Computed values

| crystal | symmetry | system | theory | remark | result |
|---|---|---|---|---|---|
| Ba1 Cl1 N1 O3 | Pnma | - | r2SCAN+rVV10 | - | particle elongation (Gibbs–Wulff construction) 1.05; flatness of the minimum-surface-energy crystal shape 1.07; dominant facet family's share of the equilibrium crystal shape (ECS) area 30 %; average surface energy of the equilibrium crystal shape 0.45 J/m²; formation energy of a 5 nm nanoparticle -1.642 eV per atom; sphericity Ψ of the equilibrium particle shape 0.939 |
| Ba3 O9 W2 | R-3m | - | HSE06 | - | calculated band gap 4.15 eV |
| Ge6 Mo1 Ti2(021) surface | C222 | - | r2SCAN | - | work function Φ 4.60 eV |
| Cd4Te2SeS | I-42m | interstitial Na | a hydrogen-like model (on r2SCAN+rVV10's band mass) | a hydrogen-like estimate | donor transition level below the conduction band minimum 0.01 eV; deepest defect level measured from the nearest band edge 0.01 eV |
| SrV4O10 | P-1 | - | r2SCAN | - | crystal density 3.91 g cm⁻³; decomposition energy (negative if stable) -5 meV atom⁻¹; E_coh 6.02 eV per atom |
| B1 Ga3 Ta5 | P6₃/mcm | - | r2SCAN | - | total magnetic moment per atom 0.00 μ_B/atom |
| Bi2Os2O7 | Fd-3m | - | PBEsol | - | E_f -1.11 eV per atom |
| Ti4V3Mn5 | Amm2 | (100) surface | r2SCAN | - | specific surface energy 2.57 J/m² |
| CO₂ (carbon dioxide) | R-3c | (10-14) facet | r2SCAN+rVV10 | - | E_vac − E_VBM 9.22 eV |
| O32 Sn1 Ti7 Zn16 | C2/m | - | r2SCANh | - | calculated band gap 2.94 eV |
| Ir1 O5 Ra2 | Pnma | - | r2SCAN+rVV10 | - | shear modulus G 49 GPa; modulus of elasticity in tension 124 GPa |
| B2 C6 Ca1 | Amm2 | - | the study of doping limits (r2SCAN+rVV10, against HSE06's band edges) | - | p-type pinning level E_pin − E_VBM 0.50 eV; EC − EF at the n-type doping limit -0.56 eV |
| Fe7 Rh1 | Im-3m | - | r2SCAN | - | total magnetic moment per atom 2.51 μ_B/atom |
| Sc7Ge2Te2 | Imm2 | - | r2SCAN | - | shear modulus G 42 GPa; modulus of elasticity in tension 107 GPa |
| Ge1 Te6 V1(100) surface | C2/m | - | r2SCAN+rVV10 | - | E_vac − E_VBM 4.77 eV |
| Na2 O6 Sn1 Te1 | P2₁/c | - | HSE06 | - | calculated minimum vertical gap between the valence and conduction bands 3.03 eV; calculated band-gap energy (incl. SOC) 3.03 eV; crystal density 5.67 g cm⁻³; decomposition energy (negative if stable) 64 meV atom⁻¹ |
| Cu4 Ni4 Zn1(101) surface | I4/mmm | - | r2SCAN | - | specific surface energy 2.17 J/m² |
| ordered Hg₀.₈Cd₀.₂Te₀.₂Se₀.₈(001) surface | I-4m2 | - | the study of adsorption in HSE06+D4 (starting from r2SCAN+rVV10's structures) | on one of two sides that nearly tie | CO adsorption energy (HSE06+D4) -0.18 eV |
| CaYIr4 | F-43m | (211) surface | r2SCAN+rVV10 | - | specific surface energy 2.38 J/m² |
| Mg6Cu16Si7 | Fm-3m | - | r2SCAN | - | minimum site-exchange energy of two unlike atoms 1.03 eV |
| Au2 O4 Zn1(001) surface | I4₁/amd | - | PBEsol | - | specific surface energy 0.38 J/m² |
| Al2 Gd1 Ir1 | Cmcm | - | r2SCAN | - | volume 19.3 Å³/atom |
| GaAlTe3 | Cc | - | HSE06 | - | calculated band gap 1.42 eV |
| Ag1 O2 Sm1 | R-3m | - | the study of doping limits (r2SCAN, against HSE06's band edges) | - | EC − EF at the n-type doping limit 1.46 eV; p-type pinning level E_pin − E_VBM 0.52 eV; doping limit (lesser of n-type and p-type) 0.52 eV |